Calculated properties

An In atom (bonded to 6 O; 2.68 Å from the defect) at interstitial H (charge -1; as a hydroxyl; nearest metals Zn at 2.2 Å, Zn at 2.3 Å, Ga at 2.4 Å, In at 2.7 Å and In at 3.0 Å) in amorphous InGaZnO4 was studied in HSE06 on r2SCAN geometries (remark: such values missed their lab check, which had only other elements; a learned potential made the glass; it may ionize in a larger cell; metals trap two of the electrons, and in HSE06 such forms are almost never as stable as charge +1; includes a lasting rearrangement of the glass), where its ¹¹⁵In quadrupolar coupling constant C_Q equals -235 MHz.
Within r2SCAN+rVV10, the reaction O-H* + SiH(NMe2)3 → O-Si(NMe2)3* + H2 (first ligand exchange) on α-cristobalite SiO2(101) with 4.9 Q3 silanols (single Si-OH) per nm² (1.63 nm² cell) is found to have a ZPE correction to the activation barrier, relative to the adsorbed state of -0.10 eV, a zero-point vibrational energy (ZPVE) correction to the TS energy, relative to the separated reactants of -0.11 eV, a ZPE(adsorbed state before reaction) − ZPE(separated reactants) of -0.01 eV and a ΔZPE of reaction (separated reactants → separated products) of -0.23 eV.